With DFT-LDA, we obtain for K2SnF6 (Fm-3m) a cell volume per atom of 15 Å³/atom.